First-principles data

Calculations on Mo((CH3)3CN)2Cl2* -> Mo((CH3)3CN)2Cl* + Cl* on Mo(110) with 14.3×10¹⁴ Zn cm⁻² preadsorbed (in-plane cell area 1.75 nm²) with rev-vdW-DF2 yield a Mo-Cl distance in the transition state (breaking bond) of 2.98 Å, a magnitude of the transition state's imaginary frequency (rigid slab) of 34 cm-1, a net Bader charge on the adsorbate in the transition state of -0.86 e and a zero-point correction to the forward barrier of 0.00 eV.